At the DFT-PBE level, InNZr2 in P6_3/mmc, no. 194 shows an atomic volume of 17.6 Å³/atom.
At the r²SCAN+rVV10 level, HgAu2S2 in P41212 shows a decomposition energy (negative if stable) of -5 meV atom⁻¹.
At the DFT (r2SCAN) level, AsEuNaS4 in Ama2, no. 40 shows a theoretical VBM–CBM gap of 0.20 eV.
At the DFT (r2SCAN) level, Y2RhSi2 in C2/m shows a site magnetic moment (max.) of 0.17 μ_B, a magnetisation μ0M of 0.07 T, a magnitude of the spin polarisation P at the Fermi energy of 28 % and a ferromagnetic stabilization energy relative to the lowest competing magnetic order of 12 meV per magnetic atom.
According to vdW-DF-cx, Ca4P2O in I4/mmm has a magnetic moment of 0.00 μB per atom.
According to DFT-PBE, KBi2 in P63/mmc has a formation energy of -0.28 eV per atom.
At the DFT (r2SCAN) level, NSi in P-3m1, no. 164 shows a theoretical smallest direct band-gap energy Eg,dir of 3.27 eV.
According to DFT (r2SCAN), Li2PPt in P6_3/mmc, no. 194 has a calculated density of 6.75 g/cm^3, an E_coh of 3.87 eV per atom and a D(EF) of 0.25 per eV per atom.
At the r²SCAN+D4 level, orthorhombic GeS shows a calculated density of 4.09 g/cm^3 and a decomposition energy (negative if stable) of 16 meV atom⁻¹. Measurements on it find a density of 4.2 g/cm³ (orthorhombic, B16 type).
At the DD-r²SCANH with spin-orbit coupling level, AgLuTe2 in P-3m1, no. 164 shows a theoretical VBM–CBM gap of 1.03 eV.
At the DFT (r2SCAN) level, Nb9Ti4 in I4/m, no. 87 shows a formation energy of 0.06 eV per atom.
At the DFT (r2SCAN) level, MgI2O8 in P-1 shows an atomic volume of 12.3 Å³/atom.
According to DFT (r2SCAN), CsFe2N2 in I4/mmm, no. 139 has a site magnetic moment (max.) of 2.52 μ_B, a magnetisation μ0M of 0.00 T, a magnitude of the spin polarisation P at the Fermi energy of 0.0 % and a ferromagnetic stabilization energy relative to the lowest competing magnetic order of -328 meV per magnetic atom.
At the DFT-PBE level, S8V7 in P-3m1, no. 164 (without spin polarization) shows a G of 107 GPa and an elastic modulus (E) of 257 GPa.
According to r²SCAN+U, AlO10V5 in P-1, no. 2 has a magnetic moment of 0.50 μB per atom.
At the r²SCAN+U level, O4TaTi in C2, no. 5 shows a calculated density of 6.15 g/cm^3 and a decomposition energy (negative if stable) of 29 meV atom⁻¹.